{"formula": "the reaction CH3CH2I* → CH2CH2I* + H* on Ru(0001) precovered with 2.0 CH2CHCHCH2 per nm²", "case": "1.02 nm² cell", "xc": "RPBE//rev-vdW-DF2", "remark": "any barrier to entering the layer is left out; the saddle is mainly another motion than the bond's breaking; further bonds break past the saddle; the top lies below the separated reactants or products", "transition-state energy referenced to the vapour-phase reactant [eV]": 0.05}
{"formula": "the reaction CH3CH2I* → CH2CH2I* + H* on Rh(111) precovered with 1.9 (MeCp) per nm²", "case": "1.57 nm² cell", "xc": "optB88-vdW//rev-vdW-DF2", "remark": "the same calculation in rev-vdW-DF2 missed its lab check on clean surfaces' barriers; any barrier to entering the layer is left out; only an estimate, as no saddle converged; a reactant or product has no intact minimum; further bonds break past the saddle", "transition-state energy referenced to the vapour-phase reactant [eV]": -0.13}
{"formula": "reaction (CH3)2NNH2* → N(CH3)2* + NH2* on Mo(110) precovered with 1.1 PhMe per nm²", "case": "1.75 nm² cell", "xc": "RPBE//rev-vdW-DF2", "remark": "any barrier to entering the layer is left out", "transition-state energy referenced to the vapour-phase reactant [eV]": -0.05}
{"formula": "reaction Ir(EtCp)(CO)2* → Ir(EtCp)(CO)* + CO* on Ir(111) precovered with 5.6 NH per nm²", "case": "1.61 nm² cell", "xc": "optB88-vdW//rev-vdW-DF2", "remark": "the same calculation in rev-vdW-DF2 missed its lab check on clean surfaces' barriers; the layer has a lower arrangement that the search missed; the barrier may be too high, as the path starts above the reactants' lowest state; the layer rearranges into a higher form than its reference, and a lower one may exist; the search may have missed a lower arrangement of the layer", "transition-state energy referenced to the vapour-phase reactant [eV]": -1.59}